| Formula | Space group | System | Functional | Remark | Energy to give off O2 [eV per molecule] |
|---|---|---|---|---|---|
| orthorhombic barium yttrium iron oxide Ba4Y2Fe2O11 | Pmc2_1, orthorhombic | species: O2, start: crystal | r²SCAN+U | the crystal is unstable | 0.02 |